Simulation summary

DFT (r2SCAN) gives Na$_{2}$PdP$_{2}$O$_{7}$ (space group C2/c, No. 15) a rms displacement along one axis at 298 K (Na) of 0.117 Å, a rms displacement along one axis at 298 K (Pd) of 0.093 Å, a rms displacement along one axis at 298 K (P) of 0.084 Å and a rms displacement along one axis at 298 K (O) of 0.109 Å.

r2SCAN+U predicts that NiTe$_{6}$O$_{13}$ (space group R-3, No. 148) has a rms displacement along one axis at 298 K (Ni) of 0.083 Å, a rms displacement along one axis at 298 K (Te) of 0.087 Å and a rms displacement along one axis at 298 K (O) of 0.104 Å.

DFT (r2SCAN) predicts that SrRuO3 (space group C2/m) has a rms displacement along one axis at 298 K (Sr) of 0.079 Å, a rms displacement along one axis at 298 K (Ru) of 0.053 Å and a rms displacement along one axis at 298 K (O) of 0.073 Å.

DFT (r2SCAN) predicts that Pb$_{2}$ZrTiO$_{6}$ (PZT 50/50) (space group P4mm, No. 99) has a rms displacement along one axis at 298 K (Pb) of 0.114 Å, a rms displacement along one axis at 298 K (Zr) of 0.066 Å, a rms displacement along one axis at 298 K (Ti) of 0.072 Å and a rms displacement along one axis at 298 K (O) of 0.101 Å.

DFT (r2SCAN) gives SrSc$_{4}$Si$_{5}$O$_{17}$ (space group P2$_{1}$/m, No. 11) a rms displacement along one axis at 298 K (Sr) of 0.086 Å, a rms displacement along one axis at 298 K (Sc) of 0.066 Å, a rms displacement along one axis at 298 K (Si) of 0.063 Å and a rms displacement along one axis at 298 K (O) of 0.086 Å.

DFT (r2SCAN) gives PbSeO4 (space group P21/c) a rms displacement along one axis at 298 K (Pb) of 0.116 Å, a rms displacement along one axis at 298 K (Se) of 0.094 Å and a rms displacement along one axis at 298 K (O) of 0.135 Å.

r2SCAN+rVV10 predicts that tungsten molybdenum selenide (WMoSe$_{4}$) (space group P-6m2, No. 187) has a rms displacement along one axis at 298 K (W) of 0.066 Å, a rms displacement along one axis at 298 K (Mo) of 0.067 Å and a rms displacement along one axis at 298 K (Se) of 0.075 Å.

r2SCAN+U gives MgMnF6 (space group R-3) a rms displacement along one axis at 298 K (Mg) of 0.086 Å, a rms displacement along one axis at 298 K (Mn) of 0.075 Å and a rms displacement along one axis at 298 K (F) of 0.107 Å.

r2SCAN+U predicts that MgGaMoO4 (space group Imma) has a rms displacement along one axis at 298 K (Mg) of 0.070 Å, a rms displacement along one axis at 298 K (Ga) of 0.060 Å, a rms displacement along one axis at 298 K (Mo) of 0.056 Å and a rms displacement along one axis at 298 K (O) of 0.069 Å.

DFT (r2SCAN) gives lanthanum silver gallium sulfide (La$_{2}$AgGaS$_{5}$) (space group Cmc2$_{1}$, No. 36) a rms displacement along one axis at 298 K (Ag) of 0.155 Å, a rms displacement along one axis at 298 K (La) of 0.096 Å, a rms displacement along one axis at 298 K (Ga) of 0.096 Å and a rms displacement along one axis at 298 K (S) of 0.099 Å.

r2SCAN+rVV10 gives sodium neodymium selenide (NaNdSe$_{2}$) (space group R-3m, No. 166) a rms displacement along one axis at 298 K (Na) of 0.141 Å, a rms displacement along one axis at 298 K (Nd) of 0.095 Å and a rms displacement along one axis at 298 K (Se) of 0.097 Å.

DFT (r2SCAN) predicts that the Hf-Fe-Ir-Ga compound HfFeIrGa (space group F-43m, No. 216) has a rms displacement along one axis at 298 K (Hf) of 0.055 Å, a rms displacement along one axis at 298 K (Fe) of 0.065 Å, a rms displacement along one axis at 298 K (Ir) of 0.056 Å and a rms displacement along one axis at 298 K (Ga) of 0.068 Å.

r2SCAN+rVV10 predicts that LiGaBr$_{4}$ (lithium tetrabromogallate) (space group P2$_{1}$/c, No. 14) has a rms displacement along one axis at 298 K (Li) of 0.211 Å, a rms displacement along one axis at 298 K (Ga) of 0.145 Å and a rms displacement along one axis at 298 K (Br) of 0.165 Å.

r2SCAN+rVV10 predicts that Rb$_{2}$SnCl$_{6}$ (rubidium hexachlorostannate) (space group Fm-3m, No. 225) has a rms displacement along one axis at 298 K (Rb) of 0.173 Å, a rms displacement along one axis at 298 K (Sn) of 0.124 Å and a rms displacement along one axis at 298 K (Cl) of 0.166 Å.

r2SCAN+U gives Sr4Ca3MnO8 (space group R-3m) a rms displacement along one axis at 298 K (Sr) of 0.076 Å, a rms displacement along one axis at 298 K (Ca) of 0.078 Å, a rms displacement along one axis at 298 K (Mn) of 0.161 Å and a rms displacement along one axis at 298 K (O) of 0.094 Å.

DFT (r2SCAN) gives Mn2Ru(CN)6 (space group P-31m) a rms displacement along one axis at 298 K (Mn) of 0.098 Å, a rms displacement along one axis at 298 K (Ru) of 0.080 Å, a rms displacement along one axis at 298 K (C) of 0.099 Å and a rms displacement along one axis at 298 K (N) of 0.119 Å.